Calculated properties

* Ba5Al5P [P-6m2], v_{P}⁰ center, vs. pure elements, 44 atoms/cell: PET-OMat-S (machine-learned potential) E_f 2.22 eV
* PdBiS [P2_13], v_{Pd}⁰ center, vs. pure elements, 24 atoms/cell: HSE06 (remark: doubtful: it includes the strain energy of another functional's geometry) E_f 1.42 eV